Computed values

MgMn3Au2Te12 (space group P2/m)
functional: r2SCAN meta-GGA
remark: the magnetic order is undecided
maximum local magnetic moment: 4.28 Bohr magnetons
magnetic polarization J: 0.29 T
magnitude of the spin polarisation P at the Fermi energy: 99 %
energy of the lowest non-ferromagnetic order relative to the ferromagnetic state: 1 meV per magnetic atom

BiRh2Te3 (space group Pc)
functional: DFT (PBEsol)
volumetric mass density: 9.79 g/cc
density of states at the Fermi energy: 0.63 per eV per atom

AlGeSe (space group R-3m), carriers: holes
functional: HSE06 hybrid DFT
remark: or more
m_h* in the heaviest direction (HSE06): 50 m_e

LiHfNiAl (space group F-43m)
functional: r2SCAN meta-GGA
calculated E_g (direct): 1.37 eV

TiMoN2 (space group P63/mmc), (10-10) facet
functional: r2SCAN meta-GGA
electron work function: 3.78 eV

alphaII-VO(PO4)
functional: r2SCAN meta-GGA
calculated E_g (direct): 2.36 eV

Na3VSe4 (space group P-421c), (101) facet, slab: large
functional: the study of adsorption in HSE06 (starting from r2SCAN+rVV10's structures)
DFT-HSE06 adsorption energy of atomic hydrogen: 0.00 eV

La3YTe6 (space group R3)
functional: r2SCAN+rVV10
average volume per atom: 39.5 Å3/atom

Ag3Zn8AuSc4O16 (space group P-3m1)
functional: r2SCAN meta-GGA
energy separation to the next band at the valence band maximum: 0.11 eV
minimum splitting between the top two valence bands near the VBM: 0.05 eV
abs(E_v↑ − E_v↓): 0.00 eV

TaReO6 (space group Pc)
functional: r2SCAN meta-GGA
modulus of rigidity: 44 GPa
modulus of elasticity in tension: 106 GPa

Lu5Se6S2 (space group P4332)
functional: r2SCAN+rVV10
K_0: 44 GPa

SrBi12Sc10ZrO36 (space group P1)
functional: r2SCAN meta-GGA
remark: with spin-orbit coupling
decomposition energy (negative if stable): 41 meV per atom

PbCl2-type CaF2
functional: r2SCAN+rVV10
net magnetization: 0.00 μ_B/atom

ilmenite CdTiO3 (space group R-3)
functional: HSE06 hybrid DFT
net magnetization: 0.00 μ_B/atom

HfAl2Ge (space group I4/mmm), (112) surface
functional: r2SCAN meta-GGA
electron work function: 4.31 eV

KGeSi2As3 (space group C2/m)
functional: r2SCAN+rVV10
calculated E_g (direct): 1.37 eV